Computed values

Within DFT (r2SCAN), InB3As4 [P-43m] is found to have a cell volume per atom of 17.1 Å³ per atom.

MgCd₂Te₃ [P6₃mc, hexagonal] was studied in AM05, where its B0 equals 35 GPa.